First-principles data

## Rb2H2Te in C2/c, +0.8% biaxial strain in the (100) plane
r2SCAN+D3(BJ)-ATM results
volume per atom: 30.6 A^3/atom

## Ba4PBiO in I4mm
SevenNet-l3i5 (machine-learned potential) results
formation energy from the elements: -1.44 eV per atom

## β-GaS in P63/mmc, +3% uniaxial strain along [11-20]
DD-PBE0 results
calculated band gap: 2.31 eV
measured: unstrained GaS (P63/mmc): band gap = 2.5 eV

## Al2SSe2 in Cc
LDA results
formation energy from the elements: -0.96 eV per atom

## GaAl3P2Bi2 in R3m
r2SCAN+SOC results
formation energy from the elements: -0.18 eV per atom

## SnPbCl2I2 in P-1
r2SCAN+rVV10 results
directionally averaged hole effective mass (harmonic mean): 1.680 m_0
highest Gamma-point phonon wavenumber of the calculated cell: 217.2 cm-1
energy of mixing ΔE_mix (reference states: PbClI and SnClI, both in space group C2/m): 0.373 meV/atom

## Zr4W in I4/m
PET-OMat-S (machine-learned potential) results
VRH shear modulus G: 23.86 GPa
E_VRH: 65.62 GPa
C11: 114.4 GPa
C12: 71.28 GPa
C13: 69.86 GPa
C33: 140.6 GPa

## Nb3CrMo4 in P4/mmm
PET-OMat-S (machine-learned potential) results
volume per atom: 16.2 A^3/atom

## Cs2KMoBrF5 in I4mm, +3% biaxial strain in the (001) plane
r2SCAN results
remark: without LO-TO splitting
ω_max(Γ): 474 cm-1

## MgScV2N in P4/mmm
PET-MAD-S 1.6 (machine-learned potential) results
softest optical mode frequency at q = 0 (negative if unstable): 182.8 cm-1

## KSrCO3F in P-6m2, -2% biaxial strain in the (0001) plane
r2SCAN results
strain component in the direction normal to (0001): 0.721 %

## Pt3TeS5 in Cm, -1.5% uniaxial strain along [010]
rVV10 results
remark: without LO-TO splitting
ω_max(Γ): 329 cm-1